r²SCAN on r²SCAN+rVV10 geometries run on Pca2_1 Hf0.5Zr0.5O2 (001) slab in vacuum (6 cation layers), P ∥ c, alt. Hf/Zr planes, 1×2 cell, 1 O²⁻ per 53 Å² relocated from (−) face to (+) face (remark: not checked against measurements; it may have no barrier to the lower form; rough, as the bare film leaves this phase; only metastable) finished: reaction energy per pair of charges placed on the surfaces, relative to the clean slab (negative if favourable) = 3.038 eV
LDA on r²SCAN+rVV10 geometries run on Pca2_1 HfO2 (011) slab in vacuum (8 cation layers), P along c, 1 Cl⁻ added to the P+ surface and 1 H⁺ to the P− surface per 37 Å² (remark: not checked against measurements; the bare film is only metastable) finished: HCl uptake energy of the bare film, normalised to the number of charge pairs placed on its faces (negative if favourable) = -3.423 eV